Simulation summary

Q: What does DFT-r2SCAN give for TiIr3Al2 (P-3m1)?
A: The mass per unit volume is 13.37 g cm⁻³, the energy above the lowest-energy combination of other phases is 61 meV/atom, the cohesive energy per atom is 6.54 eV/atom and the DOS(EF) is 0.35 per eV per atom.

Q: What does DFT-r2SCAN give for SrPd3O4 (Pm-3n)?
A: The net magnetic moment μ is 0.0 Bohr magnetons per atom.